First-principles data

Task: estimate the r2SCAN result for Zn2Ni2Y (space group I4/mmm).
Answer: formation energy per atom -0.29 eV/atom

Q: What does r2SCAN fit to orders, Monte Carlo give for europium(II) sulfate (space group I41/a) (transition: Curie)?
A: The Curie temperature T_C by total-energy mapping is 11 K.

Q: What does r2SCAN give for Co3La2Si3 (space group P4/nmm)?
A: The ρ is 6.28 g/cm³, the signed distance to the hull of all other phases (positive above) is 13 meV/atom, the cohesive energy of the solid is 5.14 eV/atom and the DOS at E_F is 0.67 per eV per atom.

Task: estimate the r2SCAN result for CsCl-type HfN (space group Pm-3m).
Answer: maximum local moment m_max 0.07 μ_B, volume magnetization μ_0M 0.07 T and absolute value of the spin polarization at E_F 18 %

Q: What does PBE give for MgNaKTe2 (space group P-1)?
A: The ρ is 3.18 g/cm³ and the cohesive energy of the solid is 2.64 eV/atom.

Q: What does r2SCAN+U give for AgCrF3 (space group C2/c)?
A: The formation energy per atom is -2.08 eV/atom.

Q: What does PBEsol, quasi-harmonic to first order give for NaNb3O6 (space group Immm)?
A: The α_L (directional mean, 300 K, PBEsol) is 7.3 10⁻⁶/K, the DFT-PBEsol average linear TEC in the range 300–1000 K is 8.8 10⁻⁶/K, the PBEsol Grüneisen parameter γ at 300 K is 1.27 and the PBEsol thermal pressure coefficient at 300 K is 3.47 MPa/K.

Q: What does a test of r2SCAN+U's magnetic order (no splitting calculated) give for NiCuO2 (space group C2)?
A: The HSE06 mean altermagnetic band splitting is 0.000 eV.

Q: What does r2SCAN+rVV10 give for TiLa2SeS4 (space group Pmc21)?
A: The total magnetic moment per atom is 0.00 Bohr magnetons per atom.

Q: What does r2SCAN give for Cs2Mg4Cd13 (space group R3m)?
A: The formation energy per atom is -0.05 eV/atom.

Task: estimate the HSE06 result for MgZnSe2 (space group Pmc21).
Answer: calculated E_g^dir 2.96 eV

Q: What does r2SCAN give for FeTiSi (space group P-62m)?
A: The bulk modulus K is 159 GPa.